DFT results

compound & case & method & remark & result \\
\hline
gaseous BCl3 & name: boron trichloride & B2GP-PLYP-D3(BJ)//ωB97X-D3(BJ) & - & vertical ionization energy 11.54 eV; adiabatic ionization energy 11.40 eV \\
gaseous AuMe3 & name: trimethylgold & PBE0-D3(BJ)//ωB97X-D3(BJ) & not checked against measurements & vertical ionization energy 8.44 eV; adiabatic ionization energy 8.00 eV; vertical electron affinity 0.88 eV; adiabatic electron affinity 1.19 eV; anion vertical detachment energy 1.52 eV \\